Calculated properties

CH3CH2O adsorbed on the Mo(110) surface precovered with 2.9 × 10^14 (CH3)3CN/cm² (cell cross-section 1.75 nm^2) was studied in optB88-vdW//rev-vdW-DF2 (remark: the same calculation in rev-vdW-DF2 missed its lab check on clean surfaces), where its formation energy (against CH4(g), H2O(g) and H2(g)) equals 0.14 eV.
Within rev-vdW-DF2 with HSE06 band edges, a Bi_Sb center in AlGaSb2 (space group P-4m2, no. 115) (ordered alloy, chemical potentials referenced to the elemental phases) (remark: not checked against measurements) is found to have a formation energy with Fermi level in mid gap of 0.48 eV and a most stable charge with Fermi level in mid gap of 0.00 e.
The reaction Bi (adatom) + Si (top layer) → Bi (top layer) + Si (adatom) (an adatom's exchange into the top layer) on clean Si(001)-(2×1) (periodic surface cell, 2.36 nm²) was studied in r2SCAN+rVV10 (remark: not checked against measurements), where its reaction energy equals -0.12 eV.
Within r²SCAN, an O atom (bonded to 4 In; 3.10 Å from the defect) at an O vacancy (charge 0; the missing O was bonded to 3 In; nearest metals In at 1.6 Å, In at 1.9 Å, In at 2.1 Å, In at 3.6 Å and In at 3.6 Å) in amorphous In-Zn oxide (In:Zn = 5:1) (remark: such values missed their lab check; a learned potential made the glass) is found to have a quadrupole coupling C_Q of ¹⁷O of 1.41 MHz and a field-gradient asymmetry η of 0.64.
Within r²SCAN, an In_Hf center in ferroelectric orthorhombic HfO2 (M_tot = 1 μ_B at q = -2, M_tot = 0 μ_B at q = -3) (remark: one charge is never the lowest (negative U); the same atoms are lower as another defect) is found to have a mass-weighted displacement ΔQ between the charge states (-2/-3) of 6.24 amu^½ Å and a largest displacement of an atom between the charge states (-2/-3) of 0.60 Å.
Within LAK on r2SCAN geometries, an O vacancy (charge +1; the missing O was bonded to 2 Ga and 1 Zn; nearest metals Ga at 1.7 Å, Ga at 1.7 Å, Zn at 2.1 Å, Zn at 3.6 Å and Zn at 3.8 Å) in amorphous Ga-Zn oxide (Ga:Zn = 2:1) (remark: not checked against measurements; a learned potential made the glass; this form is never the stable one in HSE06) is found to have a standard deviation of the whole ESR pattern from In, Ga and H hyperfine splittings of 50.5 mT, a standard deviation of the whole ESR pattern from In, Ga and H hyperfine splittings (without the nucleus that adds most) of 12.6 mT and a participation ratio of the spin (as a share of a cell of about 170 atoms) of 0.055.
Within LC-ωPBE-D3(BJ)/SMD//B3LYP-D4, the Al(OH)2(H2O)-OSi(OH)3 + OH⁻ reaction in water (Al–O bond breaking, Al silicate cluster model) (3 additional explicit water molecules, 1 M etchant, hydrolysis) (remark: this method missed its lab check; includes the metal's uptake of water; the metal may hold too few waters; forms with a further bridge, which can be much lower, were left out) is found to have a Gibbs energy of the reactant complex relative to the separated reactants (25 °C) of -67.1 kJ/mol, a Gibbs energy of the transition state relative to the separated reactants (Al-O breaks, 25 °C) of -13.1 kJ/mol and a Gibbs energy of the product complex relative to the separated reactants (25 °C) of -50.7 kJ/mol.
Within harmonic transition-state theory on optB88-vdW//rev-vdW-DF2, MoBr4* → MoBr3* + Br* on H-precovered, Si-terminated Mo3Si(110) (14.8 H/nm²) (cell cross-section 1.35 nm^2) (remark: the same calculation in rev-vdW-DF2 missed its lab check on clean surfaces' barriers; the layer rearranges into a higher form than its reference, and a lower one may exist; may be too fast, as any rise to the separated fragments isn't counted) is found to have a log10 of the reaction probability per collision from the gas (300 °C, if the layer doesn't block it) of 0.0.
Sn in place of one Si atom 5.4 Å below the Sc-terminated ScSi(010) surface (axes c < a < b) was studied in RPBE on rescaled rev-vdW-DF2 geometries (remark: the same calculation in rev-vdW-DF2 missed its lab check on pure metals; run without spin, though it may be magnetic), where its substitution energy (Sn taken from solid α-Sn, Si returned to solid Si) equals 1.09 eV.
the SiH3Cl* → SiH3* + Cl* step on Si-terminated t-WSi2(112) at a CH3 precoverage of 4.8 nm⁻² (cell cross-section 1.24 nm^2) was studied in rev-vdW-DF2 (remark: this method missed its lab check on clean surfaces' barriers; the barrier may be too high, as the path starts above the reactants' lowest state; the surface itself rearranges; the layer rearranges into a higher form than its reference, and a lower one may exist; DFT didn't follow the whole path; it binds differently on the clean surface), where its energy of the transition state less that on the clean surface, both relative to the gas equals 1.40 eV.
Within r2SCAN+rVV10 on rescaled rev-vdW-DF2 geometries, atomic N on the Si-terminated PtSi(011) surface (axes b < a < c, 1.3 N atoms/nm², most stable site) (remark: the same calculation in rev-vdW-DF2 missed its lab check on pure metals; metastable, as a structure with a displaced host atom lies lower) is found to have an adsorption energy (N taken from gaseous NH3 minus 3/2 H2, negative if exothermic) of 2.36 eV.
Within r2SCAN on PBEsol geometries, Co on Ta's site at the 1/2⟨111⟩ 71° mixed dislocation in Ta (space group Im-3m) (Burgers vector 1/2⟨111⟩, line along ⟨111⟩, glide plane (110), one defect per 8.5 Å of line) (remark: this method missed its lab check) is found to have a binding energy to the dislocation (positive if they attract) of 0.91 eV.